{"formula": "cubic diamond (carbon)", "case": "Al_{C}-N_{C}, charge +1, spin 1/2, about Cs symmetry, nucleus: C with 4 C at 1.50 to 1.56 Å, 1.5 Å from the atom with the most spin, mean of 2 alike", "xc": "HSE06", "remark": "probably depends on the cell's size", "principal ¹³C hyperfine value (smallest in size) [MHz]": -2.02, "principal ¹³C hyperfine value (middle in size) [MHz]": -8.14, "principal ¹³C hyperfine value (largest in size) [MHz]": -8.68, "core-polarization part of the isotropic ¹³C hyperfine coupling [MHz]": -1.32}